Task: estimate the r²SCAN ΔSCF result for an In atom (with a share of the trapped electrons; neighbours O at 2.13, 2.14 and 2.15 Å; nearest metal Ga at 2.64 Å; 2.62 Å from the defect) at interstitial H (charge -1; as a hydroxyl; nearest metals Zn at 2.5 Å, Ga at 2.5 Å, In at 2.6 Å, In at 2.7 Å and Zn at 3.0 Å) in amorphous InGaZnO4 of low density (5.24 g/cm³) (remark: not checked against measurements; a learned potential made the glass; metals trap two of the electrons, and in HSE06 such forms are almost never as stable as charge +1; includes a lasting rearrangement of the glass; without the cell's charged background, about 0.2 eV higher per unit of positive charge).
Answer: indium 3d core-level binding energy minus its mean value in the film without defects -0.03 eV